Computed values

r2SCAN on HSE06 geometries predicts that the C-F pair (CO–FO) in monoclinic gallium(III) oxide (charge 0, spin 1/2, on the O site with 3 Ga at a mean 1.91 Å and the O site with 3 Ga at a mean 1.87 Å, about C1 symmetry, nucleus: Ga with 1 C at 1.87 Å and 3 O at 1.87 to 1.90 Å, 1.87 Å from the atom with the most spin) (remark: this charge is never the stable one) has a quadrupole coupling eQVzz/h of ⁶⁹Ga of -42.2 MHz and a net spin on the atom (in its Voronoi cell) of 0.010 electrons.

HSE06 gives the Si-vacancy pair (SiGa–VGa) in alpha-gallium(III) nitride (charge +1, spin 3/2, about C1 symmetry, nucleus: Ga with 4 N at 1.93 to 1.94 Å, 3.89 Å from the atom with the most spin, mean of 2 alike) (remark: a state with opposed spins is lower; the ground state is unsure) a quadrupole coupling eQVzz/h of ⁶⁹Ga of 11.1 MHz, a field-gradient asymmetry η of 0.41, a net spin on the atom (in its Voronoi cell) of -0.004 electrons, a net s spin on the atom (in its PAW sphere) of -0.006 electrons, a net p spin on the atom (in its PAW sphere) of -0.011 electrons and a net d spin on the atom (in its PAW sphere) of 0.010 electrons.

DD-PBE0 on HSE06 geometries gives the W-vacancy pair (WIn–VZn) in IGZO (space group P2/m) (Ga and Zn ordered in rows, charge +2, spin 1/2, on the In site with 6 O at a mean 2.19 Å, about C1 symmetry, nucleus: Ga with 5 O at 1.87 to 2.18 Å, 1.87 Å from the atom with the most spin) (remark: not fully relaxed) a quadrupole coupling eQVzz/h of ⁶⁹Ga of -12.0 MHz and a net spin on the atom (in its Voronoi cell) of -0.011 electrons.